Computed values

## VCr2CAs (No. 63)
r²SCAN results
E_form: -0.26 eV/atom

## NiIn2Te4 (No. 166)
r2SCAN+rVV10 results
E_form: -0.31 eV/atom

## FeOsO4 (No. 18)
r²SCAN results
E_form: -1.37 eV/atom

## ZnSbCl7 (C2)
r2SCAN+rVV10 results
E_form: -1.07 eV/atom

## LaAl4Si3 (P-3)
PBEsol results
E_form: -0.18 eV/atom

## MnGa4 (No. 229)
r²SCAN results
E_form: -0.14 eV/atom

## Sr2MoO5 (No. 14)
r²SCAN results
E_form: -2.76 eV/atom

## MgAuInSe2 (No. 11)
r2SCAN+rVV10 results
E_form: -0.82 eV/atom